Computed values

[rev-vdW-DF2] reaction Ru(acac)3* → Ru(acac)2* + acac* on Al/Ru-terminated RuAl(110), acac: acetylacetonate: breaking Ru-O bond distance at the TS = 3.01 Å, magnitude of the TS imaginary frequency with the slab atoms held fixed = 30 cm^-1, net Bader charge on the adsorbate in the activated complex = -2.30 e, ZPE correction to the forward barrier = 0.01 eV
[ωB97X-D3(BJ)] gaseous RhO(Me-amd)(CO)2, Me-amd: N,N'-dimethylacetamidinate (remark: a species has a lower, rearranged form): total dipole moment = 5.01 D
[r2SCAN on r2SCAN+rVV10 geometries] hydroxylated monoclinic HfO2(-111), with 2.3 terminal OH and 2.3 bridging OH per nm², I atom (bonded to Ti, and to Hf of the surface; one of 3 alike) of intact adsorbed TiI4, coverage 0.76 per nm² (remark: a bond of the surface opens): ground-state q_Bader(I) = -0.49 e, Bader charge on I in the core-hole state, including the charge of the hole = 0.09 e, adsorbate Bader electron gain in the core-hole state (overstates charge transfer) = 0.21, difference between the highest and lowest initial-state I 3d5/2 shifts of like atoms = 0.18 eV
[r2SCAN+rVV10] a shorted capacitor of wurtzite Al0.67Sc0.33N (0001) between Ti-ended TiN(111) electrodes, 8 cation planes thick, ordered alloy with zigzag chains of the rarer cation, rock-salt TiN strained to fit the film, single domain, with 1/3 O added for each outermost cation at its top interface, polarized away from the top interface, planes counted from the interface that the polarization points away from (remark: not checked against measurements; the electrode is strained by up to 5.6%; an interface reacted): polar cation–anion offset (out of plane, cation plane no. 7) = 0.55 Å, polar cation–anion offset (out of plane, cation plane no. 8) = 0.59 Å
[r2SCAN on rescaled RPBE geometries] Ni in Fm-3m, vacancy-trapped bromine, ferromagnetic, Br next to 12 Ni (remark: not checked against measurements; the small cell strains the interstitial, raising its energy; this functional tends to overestimate metals' moments): interstitial Br–vacancy binding energy without zero-point correction (positive = attractive) = 5.61 eV, Br–vacancy binding energy (relative to interstitial Br, positive for attraction, including RPBE zero-point energy) = 5.64 eV
[r2SCAN+rVV10] β-Si3N4 (0001) with surface densities of 6.0 nm⁻² for NH2 and 6.0 nm⁻² for NH, Zr atom (in a molecule with no bond to the surface; bonded to 4 N) of intact adsorbed Zr(NMe2)4, coverage 0.67 per nm²: shortest Zr–N bond length = 2.05 Å, largest bond length d(Zr–N) = 2.07 Å, height h above the top non-H atom of the adsorbate-free slab = 3.6 Å
[hybrid DFT (HSE06)] oxygen vacancy with incorporated nitrogen near the interface between amorphous SiO2 and the amorphous InGaZnO4 beneath it, 5.6 Å into the amorphous SiO2 from interface 1 (remark: one site in one model; a metastable level; this method missed its lab check): +2/+1 trap level above the valence band edge of amorphous InGaZnO4 = 1.59 eV, +1/0 trap level above the valence band edge of amorphous InGaZnO4 = 1.12 eV
[ωB97M-V/SMD//B3LYP-D4 with no outer waters] aqueous conversion of [Sn(C2O4)(OH)]⁻ (distorted trigonal pyramidal, singlet, ligand bound by 2 carboxyl O) to [Sn(C2O4)(OH)(H2O)]⁻ (seesaw, singlet, ligand bound by 2 carboxyl O), balanced by liquid water; ligand, in any protonation state: oxalate (remark: not checked against measurements): ΔG⦵ at 25 °C = 7.5 kJ mol⁻¹
[DFT (LDA)] silicon and tin co-doped HfO2, antipolar orthorhombic phase (Pbca), at 6.25% and 6.25% of cation sites, respectively, stress-free, one quasi-random Hf28Si2Sn2O64 cell (remark: not checked against measurements): smallest pseudocubic lattice constant = 4.929 Å, intermediate edge length of the pseudocubic cell = 4.999 Å, longest cell edge in the pseudocubic setting = 5.141 Å
[optB88-vdW//rev-vdW-DF2] the reaction Al(CH3CH(CH2)CH3)2(Cp)* → Al(CH3CH(CH2)CH3)2* + (Cp)* on Al-terminated NiAl(100) (remark: the same calculation in rev-vdW-DF2 missed its lab check; the barrier may be far too high, as the path may not begin at the reactant's lowest pose; the path may not begin at the reactant's pose): TS energy vs. gas-phase reactant = -1.75 eV
[DFT (r2SCAN)] indium gallium oxide (amorphous, 3 In per 1 Ga), In atom (bonded to 6 O; 3.14 Å from the defect) at interstitial H (charge -1; as a hydroxyl; nearest metals In at 2.5 Å, Ga at 2.7 Å, In at 2.8 Å, In at 2.8 Å and In at 3.1 Å) (remark: not checked against measurements; a learned potential made the glass; metals trap two of the electrons, and in HSE06 such forms are almost never as stable as charge +1; without the cell's charged background, about 0.2 eV higher per unit of positive charge; with the core hole its sign may differ): In 1s XPS binding energy shift (initial-state approximation) referenced to the mean of all In sites in the defect-free film = 0.38 eV, initial-state In 1s core-level binding energy shift relative to the same atom in the defect-free structure = 0.04 eV
[r2SCAN+rVV10] 6-cation-layer free-standing (0001) slab of hexagonal wurtzite ZnO (P63mc), 2×2 cell, with 4 × (Cl⁻ added on the positive face and H⁺ added on the negative face) per 36 Å² cell (remark: not checked against measurements): mean bond distance of Cl with cation coordination number 1 at the P⁺ face = 2.34 Å, mean Bader charge of Cl bound to 1 cation(s) at the polarization's positive face = -0.31 e, mean cation–Cl bond length for 2-coordinate Cl on the positively polarized surface = 2.62 Å, avg. Bader charge of Cl (CN = 2, +P surface) = -0.31 e, mean cation–O bond length for 4-coordinate O on the positively polarized surface = 1.98 Å, avg. Bader charge of O (CN = 4, +P surface) = -1.26 e
[r2SCAN+rVV10] α-cristobalite SiO2(101) with 4.9 single silanols per nm², reaction O-H* + BCl3 + NH3 → O-BCl2* + NH3·HCl (first ligand exchange), 1.63 nm² cell (remark: this method missed its lab check on barriers; a higher saddle may lie on the way; the saddle covers only a later part of the step; the saddle covers only part of the step): reverse barrier from the adsorbed products = 0.01 eV
[r2SCAN+rVV10] bare TiN(100), I atom (in I3Si; bonded to Si) of reacted SiI4 (split into I3Si (on Ti) and I (on Ti)), coverage 0.86 per nm² (remark: other products may be lower): iodine–silicon bond length = 2.48 Å, height h above the top non-H atom of the adsorbate-free slab = 4.4 Å
[LAK on r2SCAN geometries] amorphous phase of In-Ga-Zn-O with 2:1:2 cation stoichiometry, O atom (bonded to 2 In and 1 Ga; 2.74 Å from the defect) at interstitial H (charge -1; as H on metal; nearest metals Zn at 1.7 Å, Zn at 1.7 Å, In at 3.2 Å, In at 3.2 Å and Zn at 3.5 Å) (remark: such values missed their lab check; a learned potential made the glass; usually not the lowest form at this charge): C_Q(¹⁷O) = 5.67 MHz
[DFT-PBEsol] diffusion of the pair of substitutional S and a vacancy on Ni sites along the (101) twin boundary in MnP-type NiSi (remark: not checked against measurements; a lower path may exist): activation energy for migration along [010] = 1.94 eV, activation energy for migration along [-101] = 2.02 eV, lowest-direction migration energy relative to bulk = -0.03 eV, migration barrier in the easiest direction minus the bulk's, plus the segregation energy = -1.69 eV
[HSE06 ΔSCF on r2SCAN geometries] amorphous phase of In-Ga-Zn-O with 3:1:1 cation stoichiometry, O atom (neighbours Zn at 1.98 Å (which has 5 O), Zn at 2.08 Å (6 O), In at 2.14 Å (5 O), In at 2.18 Å (5 O)), defect-free, quenched sample 8 (remark: not checked against measurements; a learned potential made the glass): core-electron binding energy shift ΔCEBE of O 1s from the O mean in the defect-free film = -0.33 eV
[r2SCAN+rVV10] amorphous LaAlO3, one Kr atom, at one cell's bottleneck, in a ring of 5 Al and 5 O atoms, centred 1.62 Å from the nearest atom of the undisturbed glass, closest contact Kr to O 2.56 Å (remark: not checked against measurements; a learned potential made the glass; bonds of the glass change; a lower path may be missing; the energy may include a settling of the glass): diffusion barrier (highest point on the lowest-barrier path through the glass, relative to the lowest-energy site) = 3.58 eV
[r2SCAN+rVV10] Ge(110) with a full H monolayer, one per outermost Ge, plus 8.8 adsorbed O per nm², 1.36 nm² cell (remark: from a provisional projection): average ICOHP per O–Ge bond, added O bound to 1 Ge and 1 H = -7.00 eV, ICOBI O–Ge bond order averaged over added O with 1 Ge and 1 H neighbors = 0.80, mean O-H ICOHP for added O bonded to 1 Ge and 1 H = -9.19 eV, mean O–H BO from ICOBI for added O bound to 1 Ge and 1 H = 0.72
[RPBE on rescaled r2SCAN geometries] Si2Ta in P6_222, free-standing (0001) slab, 0.66 nm thick,, 3 atomic layers, 300 K, current along [11-20] (remark: not checked against measurements): ballistic conductance per unit width = 6.51 G₀/nm, Sharvin conductance per unit area = 0.762 ×10¹⁵ S/m², per-area ballistic conductance ratio (G/A)/(G/A)_bulk = 2.06, conductivity relative to bulk at the same constant relaxation time = 1.74
[DFT (r2SCAN)] indium zinc oxide (amorphous, 2 In per 1 Zn), In atom (bonded to 6 O; to 5 O without the defect; 2.63 Å from the defect) at interstitial H (charge +1; as a hydroxyl; nearest metals In at 2.6 Å, In at 2.6 Å, In at 2.6 Å, In at 2.7 Å and Zn at 2.8 Å) (remark: not checked against measurements; a learned potential made the glass; includes a lasting rearrangement of the glass; without the cell's charged background, about 0.2 eV higher per unit of positive charge; with the core hole its sign may differ): In 1s XPS binding energy shift (initial-state approximation) referenced to the mean of all In sites in the defect-free film = 0.06 eV, initial-state In 1s core-level binding energy shift relative to the same atom in the defect-free structure = 0.03 eV
[DFT-PBEsol] wz-AlN:Ca,Ti with 16.7% Ca and 16.7% Ti as percentages of all cation sites, (0001) film at -1% biaxial strain, one quasi-random Al32Ca8Ti8N48 cell, uniform polarization reversal through the layered hexagonal structure (remark: the same calculation in r2SCAN+rVV10 missed its lab check; real films switch at far lower fields): forward-switching intrinsic Ec, from the steepest gradient of the energy–polarization path = 32.9 MV/cm, intrinsic Ec from the steepest slope of the path (backward) = 31.5 MV/cm
[DFT (r2SCAN)] 4H-CSi, oxygen-aluminum pair (O_i–Al_Si), 4H polytype, charge 0, Cs symmetry, atom: the defect's O, with 1 C, 1 Si and 1 Al as neighbours: Einstein frequency along the stiffest axis (all other atoms fixed) = 920 cm^-1, second-highest vibrational wavenumber from the single-atom partial Hessian (all other atoms frozen) = 654 cm^-1, Einstein-oscillator wavenumber ν̃_E for one atom vibrating along its axis of smallest force constant in an otherwise rigid lattice = 301 cm^-1
[r2SCAN+rVV10 on rescaled r2SCAN geometries] Si2Zr in Cmcm, C bound to the Zr vacancy, C next to 3 Si and 1 Zr, including the vacancy's formation, C taken from diamond, removed Zr referred to the pure element (remark: not checked against measurements): solution energy without ZPE correction = 5.21 eV